Computed values

We ran rev-vdW-DF2//r2SCAN+rVV10 on the reaction Br(g) → Br(surface) on Nb(110) slab, initially bare, with Br surface coverage of 13.0 atoms per square nanometre (surface unit cell of 0.92 nm²) (remark: r2SCAN+rVV10 missed its lab check; a rebuilt layer, which a real surface needn't reach) and found that its mean reaction energy (from zero up to this coverage) is -3.40 eV.

We ran HSE06//r2SCAN+rVV10 on the reaction H(surface) + HBr(g) → Br(surface) + H2(g) on germanium (100)-(2×1) with a single hydrogen on each dimer atom, after 0.8 H per nm² are replaced by bromine (surface unit cell of 1.28 nm²) (remark: r2SCAN+rVV10 missed its lab check on metals) and found that its mean reaction energy (from zero up to this coverage) is -0.70 eV.